Calculated properties

At the PBEsol on HSE06 geometries level, a Zr substitutional on Hf (ZrHf) in hafnium oxide (HfO2) (Pca21) (charge -1, spin 1/2, about C1 symmetry, nucleus: Hf with 7 O at 2.07 to 2.34 Å, 3.27 Å from the atom with the most spin) (remark: hardly checked against measurements for such a metal; the electron may be partly the host's own; the isotropic part lacks core polarization) shows an isotropic hyperfine coupling constant of ¹⁷⁷Hf of -8.59 MHz and a ¹⁷⁷Hf anisotropic hyperfine parameter b (A∥ = a + 2b) of 3.16 MHz.